Within PBEsol on HSE06 geometries, $\mathrm{Cr_{Al}}$ in 2H-aluminum nitride (charge -1, spin 2, about C3v symmetry, nucleus: N with 3 Al at 1.83 to 1.85 Å and 1 Cr at 2.07 Å, 2.07 Å from the atom with the most spin, mean of 3 alike) is found to have an isotropic hyperfine parameter A$_{iso}$ of ¹⁴N of -0.68 MHz, a dipolar hyperfine coupling T of ¹⁴N (A∥ = A$_{iso}$ + 2T) of -0.42 MHz, a C$_Q$(¹⁴N) of 0.43 MHz and a local spin population from Voronoi analysis of 0.072 electrons.

Within PBEsol on HSE06 geometries, $\mathrm{Cl_{O}}$-$\mathrm{N_{O}}$ in monoclinic zirconium dioxide (No. 14) (charge +3, spin 1/2, on the O site with 3 Zr at a mean 2.09 Å and the O site with 3 Zr at a mean 2.09 Å, about C1 symmetry, nucleus: N with 1 O at 1.37 Å and 2 Zr at 2.15 to 2.26 Å, part of the defect and with the most spin) is found to have an isotropic hyperfine parameter A$_{iso}$ of ¹⁴N of 20.8 MHz, a dipolar hyperfine coupling T of ¹⁴N (A∥ = A$_{iso}$ + 2T) of 34.7 MHz, a C$_Q$(¹⁴N) of -6.26 MHz and a local spin population from Voronoi analysis of 0.685 electrons.

$\mathrm{F_{N}}$-$\mathrm{Li_{Ga}}$ in wurtzite gallium(III) nitride (No. 186) (charge +1, spin 1/2, about Cs symmetry, nucleus: N with 4 Ga at 1.94 to 1.95 Å, 3.0 Å from the atom with the most spin) was studied in DD-PBE0 on HSE06 geometries, where its isotropic hyperfine parameter A$_{iso}$ of ¹⁴N equals 3.01 MHz, its dipolar hyperfine coupling T of ¹⁴N (A∥ = A$_{iso}$ + 2T) equals 2.92 MHz, its C$_Q$(¹⁴N) equals 0.44 MHz and its local spin population from Voronoi analysis equals 0.052 electrons.

Within DD-PBE0 on HSE06 geometries, $\mathrm{Os_{Si}}$ in beta-silicon nitride (No. 176) (charge +1, spin 1/2, about Cs symmetry, nucleus: N with 2 Si at 1.74 to 1.76 Å and 1 Os at 1.84 Å, 1.84 Å from the atom with the most spin) is found to have an isotropic hyperfine parameter A$_{iso}$ of ¹⁴N of -1.66 MHz, a dipolar hyperfine coupling T of ¹⁴N (A∥ = A$_{iso}$ + 2T) of 0.72 MHz, a C$_Q$(¹⁴N) of 1.28 MHz and a local spin population from Voronoi analysis of 0.007 electrons.

$\mathrm{Mg_{B}}$-$\mathrm{H_{i}}$ in hexagonal boron nitride (at the measured lattice, charge +1, spin 1/2, about C1 symmetry, nucleus: N with 3 B at 1.44 to 1.45 Å, 2.42 Å from the atom with the most spin) was studied in DD-PBE0 on HSE06 geometries, where its isotropic hyperfine parameter A$_{iso}$ of ¹⁴N equals 6.34 MHz, its dipolar hyperfine coupling T of ¹⁴N (A∥ = A$_{iso}$ + 2T) equals 2.40 MHz, its C$_Q$(¹⁴N) equals 0.29 MHz and its local spin population from Voronoi analysis equals 0.039 electrons.